Calculated properties

| compound | symmetry | system | method | remark | top optical phonon [cm-1] |
|---|---|---|---|---|---|
| KMg4Sb3 | R-3m | - | LDA | without LO-TO splitting | 308 |
| NaIrTe2 | P63/mmc | -0.75% biaxial strain in the (0001) plane | PBE0 | without LO-TO splitting | 196 |
| Hg3SSeTe | Cm | on the lattice of Cd3SSeTe | r2SCAN | without LO-TO splitting | 249 |
| LaTe2 | C2/m | +1.5% uniaxial strain along [100], other dimensions held | r2SCAN | without LO-TO splitting | 151 |
| NaAlS2 | P-4m2 | - | GAM | without LO-TO splitting | 469 |
| Hf3S2Se2Te2 | P3m1 | - | rVV10 | without LO-TO splitting | 277 |
| MgAgCl3 | P-31m | +1.2% biaxial strain in the (11-20) plane | PBEsol | without LO-TO splitting | 300 |
| Cu2NiSiS3Te | Cm | - | PET-OMat-S (machine-learned potential) | without LO-TO splitting | 447 |
| ordered CdS0.5Te0.5 | Pmn2_1 | at 1.5 GPa | PET-OMAD-S (machine-learned potential) | without LO-TO splitting | 282 |
| SrMgNBr | R-3m | - | LDA | without LO-TO splitting | 520 |
| HfRuRhGa | F-43m | - | HISS | without LO-TO splitting | 234 |
| Zn3Au4Sn | Im-3m | - | PBEsol | without LO-TO splitting | 175 |
| Rh3Mg2In | P4/mmm | - | PBEsol | without LO-TO splitting | 325 |
| HfZnCuAl | F-43m | - | PBEsol | without LO-TO splitting | 246 |
| HgZnSeTe | I212121 | at 8 GPa | HSE06 | without LO-TO splitting | 258 |
| InB4NP4 | R3m | - | PET-MAD-S 1.6 (machine-learned potential) | without LO-TO splitting | 918 |
| Cs2CdCl3I | I4mm | on the lattice of Cs2PbCl3I | r2SCAN | without LO-TO splitting | 239 |
| In3GaSe2S2 | R3m | +2% biaxial strain in the (0001) plane, other dimensions held | rVV10 | without LO-TO splitting | 256 |
| ordered Cd0.4Zn0.6O | Cm | +2.4% uniaxial strain along [100], other dimensions held | PBEsol | without LO-TO splitting | 508 |
| Hf2GaPb3 | P-4m2 | at 3 GPa | SevenNet-0 (machine-learned potential) | without LO-TO splitting | 168 |
| Ta2WMoAs4 | Amm2 | - | PBEsol | without LO-TO splitting | 287 |
| Hf2ZrSSe5 | Cm | +2% biaxial strain in the (001) plane | r2SCAN+D3(BJ) | without LO-TO splitting | 283 |
| Ba2Au | Cmce | - | PBEsol | without LO-TO splitting | 91 |
| Ag2MgI4 | P-42m | - | PET-MAD-S 1.6 (machine-learned potential) | without LO-TO splitting | 259 |